First-principles data

1. Al(CH₃CH(CH₂)CH₃)2* + TaCl₅* → Al(CH₃CH(CH₂)CH₃)2Cl* + TaCl₄* on the Al-terminated Al₃Ta(110) surface: harmonic transition-state theory on optB88-vdW//rev-vdW-DF2 (remark: the same calculation in rev-vdW-DF2 missed its lab check on barriers; a lower minimum lies just before the saddle) lg(kf/s⁻¹) at 200 °C, site-normalised, unit coverages 11.1, lg(kf/s⁻¹) at 300 °C, site-normalised, unit coverages 11.3, lg(kf/s⁻¹) at 400 °C, site-normalised, unit coverages 11.4
2. Cl-loss channel forming AlCl₂⁻ in DEA to gaseous AlCl₃: B2GP-PLYP-D3(BJ)//ωB97X-D3(BJ) (remark: not checked against measurements) thermochemical threshold at 0 K 2.63 eV
3. Mo(110), with half a layer of O in threefold hollows (2×1), HfCl4 adsorbed, 1.12 nm² cell: rev-vdW-DF2//r2SCAN+rVV10 (remark: not checked against measurements) molecular adsorption energy (negative if bound) -2.05 eV
4. β-Si₃N₄ (0001) with surface densities of 6.0 nm⁻² for NH₂ and 6.0 nm⁻² for NH, C atom (in C10H24MoN3; bonded to 3 H and C; one of 6 alike) of the adsorbed product of the step N-H* + Mo(NtBu)2(NMe2)2 → N-Mo(NtBu)2(NMe2)* + HNMe2, coverage 0.67 per nm²: PBEsol ΔSCF on r2SCAN+rVV10 geometries (remark: its lab check passed, but had no case like this; the product may have lower forms) C 1s core-level binding energy (CLBE, from the surface's pre-adsorption vacuum level, aligned to one measured peak) 289.15 eV
5. gaseous HfFCl2, name: dichlorofluorohafnium: ωB97M-V without VV10//ωB97X-D3(BJ) permanent dipole moment 0.02 D
6. a-InGaO (In:Ga = 1:2), O atom (bonded to 1 In and 2 Ga; to 1 In and 3 Ga without the defect; 2.79 Å from the defect) at an O vacancy (charge 0; the missing O was bonded to 2 In and 2 Ga; nearest metals Ga at 1.8 Å, In at 1.8 Å, Ga at 2.2 Å, In at 2.8 Å and Ga at 3.5 Å): HSE06 on r2SCAN geometries (remark: such values missed their lab check; a learned potential made the glass; includes a lasting rearrangement of the glass) ¹⁷O quadrupolar coupling constant C_Q -2.66 MHz
7. a-HfO₂ slab with 6.7 surface OH per nm², reaction O-H* + Hf(NMe2)4 → O-Hf(NMe2)3* + HNMe2 (Hf(NMe2)4 = tetrakis(dimethylamido)hafnium) at a full inhibitor layer of pyrrole (bound by pyrrole + OH* → C4H4N* + H2O; 3.3 per nm²), less one molecule per cell,, 1.19 nm² cell, gas at 10 Pa: transition-state theory on ωB97M-V//r2SCAN+rVV10 (remark: not checked against measurements; one patch of a glass that a learned potential made; with estimated vibrations) EA (Arrhenius) for volatile product desorption at 250 °C 1.43 eV, log10(k_des/s⁻¹) of the gaseous product at 250 °C 5.5
8. rutile O₂Sn in P4₂/mnm, diffusion of Sn-site Ti via Sn vacancies, path: the lowest for long-range travel along one line, charge -4: r2SCAN (remark: not checked against measurements) Em 3.33 eV, migration volume ΔVm = ∂Em/∂P 0.4 Å3, biaxial strain sensitivity of the activation energy for migration, (001) plane, tension positive -47 meV/%, min. dE_m/dε over orientations (uniaxial stress ∥ [100], tensile ε > 0) -102 meV/%, maximum strain derivative of the migration barrier over orientations, uniaxial stress along [100] (tensile strain positive) 84 meV/%
9. SiH₄ adsorbed on bare rutile-phase GeO₂(110), coverage 0.93 per nm², reacted: split into SiH3 (on O) and H (on Ge), 1 Si-H bond opened: ωB97M-V//r2SCAN+rVV10 (remark: not checked against measurements; depends on the slab's thickness; other products may be lower) reactive chemisorption energy, gas-phase reference (negative = exothermic) -2.02 eV
10. protonolysis reaction SnCl₂(g) + HCOOH(g) → Sn(HCOO)Cl(g) + HCl(g): ωB97X-D3(BJ) reaction entropy change ΔS at 298 K and a pressure of 1 bar -24.9 J/(mol K), ΣZPE(products) − ΣZPE(reactants) -11.4 kJ mol⁻¹
11. gaseous YI, name: yttrium monoiodide: binary-encounter-Bethe (BEB) theory on Hartree-Fock orbitals with an ωB97M-V threshold (remark: not checked against measurements; Hartree-Fock's electronic state may differ from DFT's) total electron impact ionisation cross-section at 50 eV 11.9 Å², total electron impact ionisation cross-section at 70 eV 11.2 Å², total electron impact ionisation cross-section at 100 eV 10.0 Å², total electron impact ionisation cross-section at 200 eV 7.14 Å², total electron impact ionisation cross-section at 500 eV 3.88 Å², total electron impact ionisation cross-section at 1000 eV 2.28 Å²
12. In₂O₃ (Ia-3) doped with tin to 9.5×10²⁰ cm⁻³ (3.12% of the indium sites), periodic array of neutral dopants, site beside 6 O, at the undoped r2SCAN lattice, site symmetry -3, no spin-orbit coupling: r2SCAN (remark: not checked against measurements; another form is close in energy, and other methods may prefer it) number of conduction electrons per impurity atom 1
13. an O vacancy in amorphous In-Ga oxide (In:Ga = 1:1), 180-atom sample no. 7: HISS + transition-state theory with r2SCAN prefactors (remark: a learned potential made the glass; not checked against measurements; corrected for the glass's own relaxation) log₁₀ D_eff (cm² s⁻¹) at 100 °C, accounting for trapping in charge state 0, with the Fermi level at the conduction-band minimum -24.7, log₁₀ D_eff (cm² s⁻¹) at 200 °C, accounting for trapping in charge state 0, with the Fermi level at the conduction-band minimum -19.9, log₁₀ D_eff (cm² s⁻¹) at 300 °C, accounting for trapping in charge state 0, with the Fermi level at the conduction-band minimum -16.8, log₁₀ D_eff (cm² s⁻¹) at 400 °C, accounting for trapping in charge state 0, with the Fermi level at the conduction-band minimum -14.6
14. underdense amorphous InGaZnO₄ of density 5.24 g/cm³, O atom (bonded to 1 In and 2 Ga; 2.66 Å from the defect) at interstitial H (charge -1; as H on metal; nearest metals Ga at 1.6 Å, In at 2.0 Å, Ga at 2.9 Å, Ga at 3.1 Å and Ga at 3.1 Å): r2SCAN (remark: such values missed their lab check; a learned potential made the glass; usually not the lowest form at this charge) ¹⁷O quadrupolar coupling constant C_Q 5.36 MHz, η (EFG) 0.35
15. reaction Ir(MeCp)(chd)* + O* → Ir(chd)* + cyclo[C(CH3)(O)CHCHCHCH]* on Ir(211), chd: 1,3-cyclohexadiene: harmonic transition-state theory on optB88-vdW//rev-vdW-DF2 (remark: the same calculation in rev-vdW-DF2 missed its lab check on barriers; the saddle is only one stage's, and another may be higher; a much lower path may exist; DFT didn't follow the whole path) lg(kf/s⁻¹) at 200 °C, site-normalised, unit coverages -25.7, lg(kf/s⁻¹) at 300 °C, site-normalised, unit coverages -18.8, lg(kf/s⁻¹) at 400 °C, site-normalised, unit coverages -14.0, log10 kb (s⁻¹ per site, unit coverages) at 300 °C -22.3
16. diamond (C), Cl_{C} center, charge 0, spin 3/2, about C2v symmetry, nucleus: C with 4 C at 1.51 to 1.58 Å, 3.2 Å from the atom with the most spin, mean of 4 alike: HSE06 (remark: the ground state is unsure) isotropic ¹³C hyperfine coupling constant 8.01 MHz, ¹³C anisotropic hyperfine parameter b (A∥ = a + 2b) 0.47 MHz, net spin within the atom's Voronoi cell 0.012 electrons, local s-channel spin population (PAW-sphere projection) 0.003 electrons, atomic p spin population ρp (PAW sphere) -0.005 electrons